{"formula": "the reaction CCHCHCHCCHC* → CHCCHCHCHC* + C* on Ir(111)", "xc": "optB88-vdW//rev-vdW-DF2", "remark": "the same calculation in rev-vdW-DF2 missed its lab check", "E_a from the adsorbed reactant [eV]": 1.57}